DFT results

Task: estimate the r2SCAN result for the recoil ejection of Si(OH) from the surface of Si0.5Ge0.5(100) with Si-bonded OH and Ge-bonded H on each dimer, placed on alternate sides of the row (collective outward-normal kick to Si(OH), 2 Si-Si and 1 Si-Ge surface bonds, Si 2.18 Å below the highest atom, 1.22 nm² cell, 0 K) (remark: on a coarse k-mesh that may miss the band edges).
Answer: calculated initial band gap of the slab (before the kick) 1.52 eV